First-principles data

AsIZn2 (space group I-42d)
functional: strained cells' levels (r2SCAN, without spin-orbit coupling)
electron deformation potential: 5.5 eV